DFT results

| formula | symmetry | case | theory | remark | result |
|---|---|---|---|---|---|
| Li2Ga2SiS6 | Cc, no. 9 | - | DFT-r2SCAN | - | effective mass of electrons 0.47 m0 |
| Fe2As2O7 | P2_1/c, no. 14 | on the lattice of Fe2P2O7 | HISS | - | net spin moment 0.73 Bohr magnetons per atom |
| MgBi2Te4 | R-3m, no. 166 | - | r2SCAN+D3(BJ) | doubtful | effective mass of electrons 0.16 m0 |
| TaZn8 | I4/mmm, no. 139 | on the lattice of TaAu8 | TM | - | density of states within about 0.2 eV of the Fermi energy 0.346 states/eV per atom |